{"compound": "C8H16N4S2", "space_group": "P-1", "method": "r²SCAN+rVV10", "electron effective mass along a direction 3° from [100] [m_0]": 2.5, "electron mass 7° off the c-axis [m_0]": 14}